First-principles data

When HfTlAlBi2 (space group P-4m2) (-1.6% biaxial strain in the (100) plane) is calculated with GGA-PBEsol, the average volume per atom is 30.3 Å³/atom.
When TaNbO5 (space group Pm) (-1% uniaxial strain along [001]) is calculated with GGA-PBEsol, the theoretical VBM–CBM gap is 1.96 eV.
We ran GGA-PBEsol on a 2D form of W3S4Se2 (remark: doubtful) and found that its ionization potential is 5.29 eV.
We ran GGA-PBEsol on PbZrO3 (space group Pnma) and found that its relative energy E_rel (reference: Pm-3m structure) is -49.00 meV/atom.
When K2PdCl4 (space group P4/mmm) is calculated with PET-OMat-S+D3(BJ) (machine-learned potential), the ΔEf is -1.62 eV atom⁻¹. As measured, it has a formation enthalpy of -1095 kJ/mol (298 K).
When ordered Ta0.125Nb0.875P (space group P2/m) is calculated with GGA-PBE, the DOS within ~0.4 eV of EF is 0.708 states/eV per atom.
When Tl2Ga2Se3Te (space group P3m1) (+2.4% uniaxial strain along [11-20], other dimensions held) is calculated with PBE+D3(BJ), the mean NN distance is 2.650 angstrom, the distance from thallium to the closest atom in its first coordination shell is 2.720 angstrom and the d_max from Tl to its first coordination shell is 2.874 angstrom.
When ZrS (space group P4/nmm) is calculated with GFN1-xTB (tight binding), the DOS within ~0.2 eV of EF is 3.601 states/eV per atom and the Fermi-surface average of vF is 0.799 10⁵ m/s.
When a 2D form of MoReSe4 (on the lattice of MoReS4) is calculated with RPBE, the work function Φ is 4.14 eV.
When La3Si7 (space group Cmmm) is calculated with GGA-PBE, the DOS within ~0.2 eV of EF is 0.507 states/eV per atom.
When ZrTi3V2N6 (space group Pmm2) (-1.6% biaxial strain in the (001) plane) is calculated with GGA-PBEsol, the d_max from N to its first coordination shell is 2.216 angstrom and the out-of-plane strain normal to (001) is 1.262 %.
When NbWS2Se2 (space group P3m1) (-2.4% biaxial strain in the (0001) plane) is calculated with GFN1-xTB (tight binding), the average volume per atom is 16.6 Å³/atom.
When NbMoS4 (space group Pm) is calculated with LDA, the DOS within ~0.2 eV of EF is 0.480 states/eV per atom.
We ran PET-OMAD-S (machine-learned potential) on Ta3Si5C8 (space group P-4) and found that its bulk modulus is 200 GPa.
When AsGa2AlSb4 (space group P-4m2) is calculated with LDA, the ΔEf is 0.06 eV atom⁻¹.
When Pt (space group Fm-3m) is calculated with GGA-PBEsol (remark: doubtful), the DOS within ~0.2 eV of EF is 1.800 states/eV per atom and the E − E_hcp is -56.97 meV/atom.
When HfZrTi2Se8 (space group C222) is calculated with GGA-PBE (remark: doubtful: it includes the strain energy of another functional's geometry), the ΔEf is -1.04 eV atom⁻¹.
When HfCoSi (space group F-43m) is calculated with LDA, the DOS within ~0.2 eV of EF is 1.686 states/eV per atom, the Fermi-surface average of vF is 1.638 10⁵ m/s, the near-EF spin polarization is -12.11 % and the maximum local spin moment is 0.292 μB.
We ran GGA-PBE on BAlAsSb (space group Pmm2) and found that its ΔEf is 0.17 eV atom⁻¹.
When a 2D form of GeSe (+1.5% uniaxial strain along a shortest lattice vector) is calculated with GGA-PBE, the theoretical smallest direct gap is 0.931 eV.
We ran mBJ on delafossite AgTaN2 (space group R-3m) (-1% biaxial strain in the (0001) plane) and found that its effective mass of electrons is 0.45 m_e.
When Cu4In3GaO8 (space group P-3m1) (+1.5% biaxial strain in the (0001) plane) is calculated with GGA-PBEsol, the out-of-plane strain normal to (0001) is -0.891 %.
We ran GGA-PBEsol on AgCuAl3 (space group P2/m) (+1% uniaxial strain along [100]) and found that its average volume per atom is 16.2 Å³/atom.
When Zn2Sn2P3As (space group C2) (+1% biaxial strain in the (010) plane) is calculated with GGA-PBE, the hole effective mass mh* harmonically averaged over directions is 0.094 m_e, the energy difference ΔE with respect to the unstrained lattice is 1.435 meV/atom and the average in-plane stress (σxx + σyy)/2 (tensile > 0) is 0.957 GPa.